Crystal; Case; Functional; Remark; Critical defect concentration for a 10% drop in κL at 300 K [per cm³]
ZnTe; Al_{Zn} center, charge state +1, free-carrier scattering neglected; HSE06 (partly with r2SCAN force constants) + T-matrix and Boltzmann transport; "the same calculation in r2SCAN missed its lab check on dopants that give free carriers; the defect's scattering is probably a little low"; 9.7e+19